Formula	Symmetry	Method	Remark	E_form [eV atom⁻¹]
γ-TaNO	-	MACE-MPA-0+D3(BJ) (machine-learned potential)	-	-2.04
Zr2HfCN2	Immm	SevenNet-l3i5 (machine-learned potential)	-	-1.51
MoWS2Se2	Cm	DFT-LDA	doubtful: it includes the strain energy of another functional's geometry	-0.85
MgZn2-type Al2Hf	-	MACE-MPA-0 (machine-learned potential)	-	-0.45
calcium magnesium oxide Ca3MgO4	Pm-3m	TPSS	doubtful: it includes the strain energy of another functional's geometry	-2.87
In6N5As	R3	PET-OMAD-S (machine-learned potential)	-	0.06
scandium indium nitride ScInN2	R-3m	MACE-MPA-0 (machine-learned potential)	-	-0.81
Si5GeN8	R-3m	SevenNet-0 (machine-learned potential)	-	-0.78